DFT results

According to transition-state theory on rev-vdW-DF2//r2SCAN+rVV10, the reaction MoOCl4 → MoOCl3* + Cl* at a full inhibitor layer of trimethoxy(propyl)silane (bound by Si(nPr)(OMe)3 → SiC5H13O2* + CH2O* + ½ H2; 2.0 per nm²) on Mo(110) (clean surface) (A = 1.54 nm², P = 10 Pa) (remark: not checked against measurements; an unconfirmed saddle; the inhibitors move aside, over an unknown barrier; the product can fall back, so it assumes a further step that takes 1 s; with estimated vibrations) has a log₁₀ of the net reaction rate per surface site (s⁻¹) at 250 °C, side reactions ignored of -0.5, a log₁₀ of the net reaction rate per surface site (s⁻¹) at 400 °C, side reactions ignored of -0.4 and a log₁₀ of the net reaction rate per surface site (s⁻¹) at 550 °C, side reactions ignored of -0.3.
According to transition-state theory on r2SCAN+rVV10, the reaction C4H9S* + H2O → BuSH + OH* at a full inhibitor layer of butanethiol (bound by BuSH → C4H9S* + ½ H2; 5.6 per nm²) on TiN(100) (clean surface) (A = 1.78 nm², P = 10 Pa) (remark: this method missed its lab check on layers' densities and losses; includes a rearrangement of the surface; the loss may only thin the layer) has a log₁₀ of the net reaction rate per surface site (s⁻¹) at 150 °C, side reactions ignored of 4.8, a log₁₀ of the net reaction rate per surface site (s⁻¹) at 250 °C, side reactions ignored of 4.7, a log₁₀ of the net reaction rate per surface site (s⁻¹) at 350 °C, side reactions ignored of 4.7 and a log₁₀ of the net reaction rate per surface site (s⁻¹) at 450 °C, side reactions ignored of 4.6.